compound, symmetry, theory, result
hexagonal tungsten carbide, -, GGA-PBE, density of states within about 0.4 eV of the Fermi level 0.145 states/eV per atom
monoclinic Fe3PtPdNi, Pm, r²SCAN, density of states within about 0.4 eV of the Fermi level 0.555 states/eV per atom; spin polarisation near the Fermi level -54.24 %; largest spin moment on one atom 3.140 μB